Simulation summary

monoclinic HfO2 (-111) slab, initially bare and then modified by exchanging O for 2 F (3.1 per nm²), recoil ejection of Hf from the surface, kick along the outward normal to the Hf atom, which has 4 Hf-O and 3 Hf-F bonds to the surface and lies 1.78 Å below the highest atom, 1.31 nm² cell at 0 K, one trajectory after a recoil of 23.71 eV, the departing fragment being the kicked atoms with any ligands that hung on them, less any that have broken away by r2SCAN molecular dynamics -> magnetic moment within the departing fragment's atomic spheres at 10.21 fs 0.00 μB, magnetic moment within the departing fragment's atomic spheres at 21.79 fs 0.00 μB, magnetic moment within the departing fragment's atomic spheres at 34.71 fs 0.00 μB, magnetic moment within the departing fragment's atomic spheres at 46.87 fs 0.00 μB, magnetic moment within the departing fragment's atomic spheres at 63.83 fs 0.00 μB, magnetic moment within the departing fragment's atomic spheres at 85.08 fs 0.00 μB
β-Si3N4(0001) with 6.0 NH2 and 6.0 NH per nm², then modified (NH2 replaced by Cl: 0.7 per nm²), recoil ejection of SiCl from the surface, single trajectory, 37.37 eV kick to the whole SiCl group along the outward normal (3 Si-N surface bonds, Si 2.30 Å below the topmost atom), 1.50 nm² cell at 0 K, fragment taken as the kicked atoms with the ligands they carried, less any lost on the way by r2SCAN molecular dynamics -> magnetic moment within the departing fragment's atomic spheres at 39.71 fs 0.03 μB, magnetic moment within the departing fragment's atomic spheres at 46.35 fs 0.04 μB, magnetic moment within the departing fragment's atomic spheres at 54.13 fs 0.03 μB, magnetic moment within the departing fragment's atomic spheres at 96.87 fs 0.58 μB